First-principles data

* orthorhombic AlCuTi₂ (Cmmm): vdW-DF2 mean density of states in a window of roughly ±0.4 eV centred on EF 0.989 states/eV per atom
* W2B (I4/mcm), neutral W vacancy, 24-atom cell: DFT (r2SCAN) mean density of states in a window of roughly ±0.4 eV centred on EF 0.459 states/eV per atom
* monoclinic S₄SnTi (P2/m), Nb_Ti, 1/4 substitution: PBE+D3(BJ) mean density of states in a window of roughly ±0.4 eV centred on EF 0.211 states/eV per atom
* orthorhombic Al₂N₃Ru (Pmmn): DFT (LDA) mean density of states in a window of roughly ±0.4 eV centred on EF 0.319 states/eV per atom
* orthorhombic Ir₃O₈W (Cmmm), P_O (site 1 of 3), 1/16 substitution: DFT (PBE) mean density of states in a window of roughly ±0.4 eV centred on EF 0.402 states/eV per atom
* monoclinic NiPd₂PtSi₄ (Pm), neutral Pd_Pt (site 1 of 2), simulation box of 32 atoms: DFT (r2SCAN) mean density of states in a window of roughly ±0.4 eV centred on EF 0.263 states/eV per atom
* hexagonal Al₄AsPS₃ (P6̄m2): PBE+D3 mean density of states in a window of roughly ±0.4 eV centred on EF 0.156 states/eV per atom
* AlCTi₂ MAX phase (P6₃/mmc): rSCAN mean density of states in a window of roughly ±0.4 eV centred on EF 0.352 states/eV per atom
* hexagonal Mo₂N₅TaW₂ (P6̄m2): optB86b-vdW mean density of states in a window of roughly ±0.4 eV centred on EF 0.502 states/eV per atom
* trigonal C₃NbTaTi (P3m1), Hf_Ti, 1/4 substitution: DFT (PBE) mean density of states in a window of roughly ±0.4 eV centred on EF 0.329 states/eV per atom
* WPt3 (I4/mmm), Re substituting for W, 11.1% Re: DFT (PBE) mean density of states in a window of roughly ±0.4 eV centred on EF 0.703 states/eV per atom
* hexagonal C₂NbTa (P6̄m2), P_C (next to 3 Nb and 3 Ta), 25% P-doped, under +1.5% (0001) epitaxial strain: DFT (PBE) mean density of states in a window of roughly ±0.4 eV centred on EF 0.642 states/eV per atom
* cubic C₄NbTa₃ (Pm3̄m): DFT (r2SCAN) (remark: doubtful) mean density of states in a window of roughly ±0.4 eV centred on EF 0.307 states/eV per atom
* tetragonal P₂Ta (I4/mmm): DFT (PBEsol) mean density of states in a window of roughly ±0.4 eV centred on EF 0.384 states/eV per atom
* W3MoGe3Si5 (Cm): LAK mean density of states in a window of roughly ±0.4 eV centred on EF 0.108 states/eV per atom
* monoclinic C₆NbTa₅ (C2/m): DFT (PBE) mean density of states in a window of roughly ±0.4 eV centred on EF 0.328 states/eV per atom
* TiHfNbC3 (P3m1), N substituting for C (next to 3 Hf and 3 Nb), 16.7% N: DFT (PBEsol) mean density of states in a window of roughly ±0.4 eV centred on EF 0.272 states/eV per atom
* AgGaOS (Pmm2), Cl substituting for S, 25% Cl: r²SCAN+D3(BJ) mean density of states in a window of roughly ±0.4 eV centred on EF 0.121 states/eV per atom
* monoclinic HfNb₂O₈Zr (Pm), neutral V_O (next to 2 Hf, 1 Nb and 1 Zr), simulation box of 24 atoms: DFT (LDA) mean density of states in a window of roughly ±0.4 eV centred on EF 0.421 states/eV per atom
* tetragonal SeTe (P4/mmm): DFT (r2SCAN) mean density of states in a window of roughly ±0.4 eV centred on EF 0.581 states/eV per atom
* TiMoS2Se2 (P-6m2), neutral S-on-Se antisite, 24-atom cell: r²SCAN+D3(BJ) (remark: doubtful) mean density of states in a window of roughly ±0.4 eV centred on EF 0.310 states/eV per atom
* monoclinic C₂Ge₃Si₅ (Cm): DFT (PBEsol) mean density of states in a window of roughly ±0.4 eV centred on EF 0.129 states/eV per atom
* hexagonal Ni₃SiW₂ (P6₃/mmc), neutral V_W, simulation box of 36 atoms: DFT (PBE) mean density of states in a window of roughly ±0.4 eV centred on EF 0.938 states/eV per atom
* trigonal GaInPSb (P3m1), Sn_Ga, at a (0001) biaxial strain of +2% (ordered structure's axes), site fraction 1/9: DFT (PBEsol) mean density of states in a window of roughly ±0.4 eV centred on EF 0.198 states/eV per atom
* NbCo2 (I41/amd): DFT (PBE) mean density of states in a window of roughly ±0.4 eV centred on EF 1.591 states/eV per atom
* ThAgPO (P4/nmm), neutral F interstitial, 32-atom cell: r²SCAN+SOC mean density of states in a window of roughly ±0.4 eV centred on EF 0.222 states/eV per atom
* rhombohedral AsIn₂N (R3m), Cd_In (3-fold site), (0001) biaxial strain ε∥ = -2% (ordered-cell indexing), 12.5% Cd: DFT (PBE) mean density of states in a window of roughly ±0.4 eV centred on EF 0.178 states/eV per atom
* CsCl-type AgSc: DFT (LDA) mean density of states in a window of roughly ±0.4 eV centred on EF 0.945 states/eV per atom
* InGaBi2 (R3m), Se substituting for Bi (next to 3 Ga and 1 In), 25% Se: DFT (PBEsol) mean density of states in a window of roughly ±0.4 eV centred on EF 0.239 states/eV per atom
* rhombohedral FePdSi₄ (R3̄m), neutral V_Fe, simulation box of 24 atoms: DFT (r2SCAN) mean density of states in a window of roughly ±0.4 eV centred on EF 0.341 states/eV per atom
* rhombohedral AgAlTe₂ (R3̄m), neutral Ag_Al, simulation box of 52 atoms: DFT (r2SCAN) mean density of states in a window of roughly ±0.4 eV centred on EF 0.301 states/eV per atom
* monoclinic Ag₃BiIn₄ (Pm): DFT (PBEsol) mean density of states in a window of roughly ±0.4 eV centred on EF 0.379 states/eV per atom